Calculated properties

Within PBEsol on r2SCAN geometries, substitutional Ru on the Si site (Ru$_{\mathrm{Si}}$) in Ni$_3$Si (Pm-3m, #221) (remark: not checked against measurements) is found to have a Ru impurity formation energy, referenced to bulk Ru and bulk Si of 3.48 eV.
Substitutional Cd on the Al site (Cd$_{\mathrm{Al}}$) in RhAl (Pm-3m, #221) (chemical-potential range limited by precipitation of the pure elements or by vacancies forming spontaneously, without other compounds as competing phases) was studied in r²SCAN (remark: not checked against measurements), where its solution energy of Cd under Rh-rich conditions, relative to bulk Cd equals -0.04 eV and its solution energy of Cd under Al-rich conditions, relative to bulk Cd equals 1.74 eV.
Within PBEsol on rescaled r2SCAN geometries, the P–vacancy complex in Ta (Im-3m, #229) (P neighboring 14 Ta, incl. vacancy formation, μ_P from PH$_3$ with H$_2$ as product) (remark: not checked against measurements) is found to have a solution energy E$_{sol}$ excluding zero-point energy of -0.58 eV and a dissolution energy with r2SCAN zero-point correction of -0.78 eV.
Y on Ti's site in Ti2AlC (P63/mmc) was studied in RPBE on r2SCAN geometries (remark: not checked against measurements), where its Y impurity formation energy, referenced to bulk Y and bulk Ti equals 1.77 eV.
Substitutional Ti on the Si site (Ti$_{\mathrm{Si}}$) in ZrSi$_2$ (Cmcm, #63) (lowest-energy inequivalent site, rich limits bounded by the elemental phases or spontaneous vacancy formation, competing compounds not considered) was studied in optB86b-vdW on r2SCAN geometries (remark: not checked against measurements), where its solution energy of Ti under Zr-rich conditions, relative to bulk Ti equals -0.37 eV and its solution energy of Ti under Si-rich conditions, relative to bulk Ti equals 0.64 eV.
Within PBEsol on rescaled r2SCAN geometries, P at a vacancy trap on the Ta sublattice of TaN (P-6m2, #187) (Ta vacancy creation plus P insertion beside 2 N, chemical potentials set by P2 gas and pure tantalum) (remark: not checked against measurements) is found to have a solution energy E$_{sol}$ excluding zero-point energy of 3.64 eV and a dissolution energy with r2SCAN zero-point correction of 3.66 eV.
Within optB86b-vdW on r2SCAN geometries, substitutional Ni on the Mo site (Ni$_{\mathrm{Mo}}$) in MoC (P-6m2, #187) (chemical-potential range limited by precipitation of the pure elements or by vacancies forming spontaneously, without other compounds as competing phases) (remark: not checked against measurements) is found to have a solution energy of Ni under Mo-rich conditions, relative to bulk Ni of 3.02 eV and a solution energy of Ni under C-rich conditions, relative to bulk Ni of 2.57 eV.
Within r2SCAN+rVV10 on rescaled r2SCAN geometries, N at a vacancy trap on the Ti sublattice of RuTi (Pm-3m, #221) (N surrounded by 1 Ru and 4 Ti, one Ru transferred from the Ru to the Ti sublattice, including the cost of creating the vacancy, relative to N in gas-phase N$_2$ and pure elemental Ti) (remark: not checked against measurements) is found to have a solution energy E$_{sol}$ excluding zero-point energy of 3.21 eV and a dissolution energy with r2SCAN zero-point correction of 3.24 eV.
Within r²SCAN, interstitial S (S$_{\mathrm{i}}$) in MoN (Pnma, #62) (energetically most favorable site, S dislodges N and takes its place, 6 Mo and 7 N around S, host N moved off regular sites, for H$_2$S decomposing to dissolved S and free H$_2$) (remark: not checked against measurements; the defect's cell may have distorted, which slightly raises its energy; the small cell strains the interstitial, raising its energy) is found to have a solution energy E$_{sol}$ excluding zero-point energy of 4.26 eV and an E$_{sol}$ (with ZPE) of 4.21 eV.
Substitutional In on the Mo site (In$_{\mathrm{Mo}}$) in Mo$_3$Si (Pm-3n, #223) (chemical-potential range limited by precipitation of the pure elements or by vacancies forming spontaneously, without other compounds as competing phases) was studied in PBEsol on r2SCAN geometries (remark: not checked against measurements), where its solution energy of In under Mo-rich conditions, relative to bulk In equals 3.27 eV and its solution energy of In under Si-rich conditions, relative to bulk In equals 2.78 eV.
Within HSE06 on r2SCAN geometries, an extra Y atom in phosphosilicate glass with one P to eight Si (charge +2, Fermi level at mid-gap, mean over cells' lowest sites) (remark: not checked against measurements; the glass is a bond-switching model; charge or spin leaves the guest in some cells) is found to have a solution energy relative to a free Y atom of -5.40 eV.
an isolated Rh atom dissolved in compacted a-SiO$_2$ (for q = 0, averaged over cells with only the lowest-energy site of each counted) was studied in PBEsol on r2SCAN geometries (remark: not checked against measurements; the glass is a bond-switching model), where its E$_{sol}$ vs. bulk Rh equals 4.24 eV and its solution energy relative to a free Rh atom equals -2.44 eV.
Substitutional In on the C site (In$_{\mathrm{C}}$) in TaC (Fm-3m, #225) (chemical-potential range limited by precipitation of the pure elements or by vacancies forming spontaneously, without other compounds as competing phases) was studied in optB86b-vdW on r2SCAN geometries (remark: not checked against measurements), where its solution energy of In under Ta-rich conditions, relative to bulk In equals 7.63 eV and its solution energy of In under C-rich conditions, relative to bulk In equals 8.22 eV.
Interstitial Au (Au$_{\mathrm{i}}$) in NbN (P-6m2, #187) was studied in RPBE on r2SCAN geometries (remark: not checked against measurements; it pushes an atom of N off its site), where its E$_{sol}$(Au) vs. bulk Au equals 12.45 eV.
Within optB86b-vdW on r2SCAN geometries, substitutional Pt on the Ni site (Pt$_{\mathrm{Ni}}$) in Ni$_2$Si (Pnma, #62) (lowest-energy inequivalent site) (remark: not checked against measurements) is found to have a Pt impurity formation energy, referenced to bulk Pt and bulk Ni of 0.13 eV.
Substitutional Cd on the Al site (Cd$_{\mathrm{Al}}$) in RuAl (Pm-3m, #221) (chemical-potential range limited by precipitation of the pure elements or by vacancies forming spontaneously, without other compounds as competing phases) was studied in PBEsol on r2SCAN geometries (remark: not checked against measurements), where its solution energy of Cd under Ru-rich conditions, relative to bulk Cd equals 1.65 eV and its solution energy of Cd under Al-rich conditions, relative to bulk Cd equals 2.91 eV.